Mo3S3Se2Te (Cm)
functional: MACE-MPA-0+D3(BJ) (machine-learned potential)
ΔEf: -0.75 eV per atom

K2AgLiTeSe (I2_12_12_1)
functional: AM05
remark: doubtful: it includes the strain energy of another functional's geometry
ΔEf: -0.86 eV per atom

TaVSi2As2 (P4mm)
functional: vdW-DF3-opt1
ΔEf: -0.48 eV per atom

MgZr3As (Pm-3m)
functional: MACE-MPA-0 (machine-learned potential)
ΔEf: 0.00 eV per atom

Ba2Au2Zn (Immm)
functional: PET-OMat-S (machine-learned potential)
ΔEf: -0.56 eV per atom

Nd3SnN (Pm-3m)
functional: r²SCAN
ΔEf: -1.24 eV per atom

Ag2HgBr2I2 (P1)
functional: HSE
ΔEf: -0.54 eV per atom

NbRuAs (F-43m)
functional: RPA@r2SCAN
ΔEf: -0.53 eV per atom

Cd3Hg2Se2Te3 (R3m)
functional: LDA
remark: doubtful: it includes the strain energy of another functional's geometry
ΔEf: -0.28 eV per atom

LaZn2Ge2 (C2/m)
functional: r²SCAN
ΔEf: -0.51 eV per atom

Ge6S2Se3Te (C2/m)
functional: PET-OMat-S (machine-learned potential)
ΔEf: -0.17 eV per atom

Pb4ZnS5 (I4)
functional: optB86b-vdW
remark: doubtful: it includes the strain energy of another functional's geometry
ΔEf: -0.64 eV per atom

Mg5STe4 (R3m)
functional: MS1
remark: doubtful: it includes the strain energy of another functional's geometry
ΔEf: -1.04 eV per atom

Bi2OSe2 (Cmc2_1)
functional: r²SCAN
ΔEf: -0.68 eV per atom

SrO2 (strontium dioxide) (Immm)
functional: LDA
ΔEf: -2.30 eV per atom
experimental value: SrO2 (I4/mmm): formation enthalpy -633.4 kJ/mol (298 K)

Cs2KYNb2O8 (P3m1)
functional: r²SCAN
ΔEf: -2.84 eV per atom

NaRb2TlBr6 (R-3)
functional: r2SCAN+rVV10
ΔEf: -1.60 eV per atom

Mg3CdS3Se (Cm)
functional: GGA-PBEsol
ΔEf: -1.18 eV per atom

MgCd2Se3 (P3m1)
functional: LDA
ΔEf: -0.76 eV per atom

Sr2AgAs (Fm-3m)
functional: r²SCAN
ΔEf: -0.83 eV per atom

BaRh3Sn2 (P6/mmm)
functional: LDA
remark: doubtful: it includes the strain energy of another functional's geometry
ΔEf: -0.55 eV per atom

CsKS (F-43m)
functional: MACE-MPA-0+D3(BJ) (machine-learned potential)
ΔEf: -1.11 eV per atom

NbTe2 (niobium(IV) telluride) (P6_3/mmc)
functional: r2SCAN+D3(BJ)
ΔEf: -0.52 eV per atom

Cs4Mg2Pb2As3P (Fmm2)
functional: PET-MAD-S 1.6 (machine-learned potential)
ΔEf: -0.53 eV per atom